Sc$_{2}$PBi in R-3m, rhombohedral
functional: PET-OMAD-S (machine-learned potential)
G$_{VRH}$: 27.25 GPa
Young's modulus (Voigt–Reuss–Hill average): 73.18 GPa
C$_{11}$: 107.7 GPa
C$_{12}$: 49.20 GPa
C$_{13}$: 72.32 GPa
C$_{33}$: 99.12 GPa

Ba$_{2}$AuAs in Immm, orthorhombic
functional: PET-OMat-S+D3(BJ) (machine-learned potential)
G$_{VRH}$: 20.88 GPa
Young's modulus (Voigt–Reuss–Hill average): 52.88 GPa
Poisson's ratio ν$_{H}$ in the Hill approximation: 0.267
aggregate compressional wave velocity V$_{P}$: 3.004 km s⁻¹
S-wave velocity of the polycrystalline material: 1.695 km s⁻¹
Debye temperature from elastic constants: 178.2 K

silver tetracyanoborate in P-43m, cubic
functional: PBEsol
G$_{VRH}$: 4.31 GPa
Young's modulus (Voigt–Reuss–Hill average): 12.51 GPa
C$_{11}$: 45.68 GPa
C$_{12}$: 40.87 GPa
C$_{44}$: 6.37 GPa
Poisson's ratio ν$_{H}$ in the Hill approximation: 0.451

MgCu$_{2}$In in P6$_{3}$/mmc, hexagonal
functional: PET-OMAD-S (machine-learned potential)
G$_{VRH}$: 36.68 GPa
Young's modulus (Voigt–Reuss–Hill average): 95.70 GPa
C$_{11}$: 144.9 GPa
C$_{12}$: 79.72 GPa
C$_{13}$: 36.62 GPa
C$_{33}$: 143.7 GPa